Simulation summary

formula; symmetry; system; functional; remark; lowest resonant phonon-scattering frequency, sharp or broad, from the scattering phase shifts [THz]
4H-SiC; P63mc, no. 186; Y_Si, 4H polytype, quasicubic silicon site, -1 charge state; r²SCAN + T-matrix; "not checked against measurements; the defect's scattering is probably a little low; a charged defect's resonance can depend on the cell's size"; 4.0